LC-ωPBE predicts that a Ga dangling bond back-bonded to three N atoms near the interface of SiO2 on the polar faces of Al0.25Ga0.75N (0.6 Å into the Al0.25Ga0.75N from interface 1, the metal face, (0001), of Al0.25Ga0.75N against SiO2, total charge 0, reaction: among the atoms of Ga• + HF, a step that breaks F-H and forms Al-F and O-H) (remark: one path at one site in one model; a more direct path may be much lower; an end point may not be fully relaxed; more than one step, with one saddle converged; no saddle lies above both ends; not checked against measurements) has an energy of the transition state relative to the neutral dangling bond alone and HF in the gas of -0.46 eV.